Calculated properties

Formula & Symmetry & Functional & Result \\
\hline
ordered Ta0.5Nb1.5C & Pmc2_1 & r²SCAN & mean Ta–neighbor distance (3 nearest neighbors) 2.191 Å \\
ZrTa7Al4C4 & Cm & r²SCAN & mean Ta–neighbor distance (3 nearest neighbors) 2.177 Å; mean Zr–neighbor distance (3 nearest neighbors) 2.262 Å \\